Calculated properties

zinc-blende AlP, substitutional Sn on the P site, charge +1, 2 unpaired electrons by r²SCAN (remark: rough, as its electronic state depends on the k-points) -> minimum tin–aluminum separation r<sub>min</sub> 2.57 Å, spring constant for stretching between tin and the closest aluminum atom 7.6 eV/Å², interatomic distance r between Sn and its 2nd–4th closest Al atoms 2.70 Å, k<sub>stretch</sub>(Sn–Al) for the 2nd–4th closest Al atoms to Sn 2.9 eV/Å²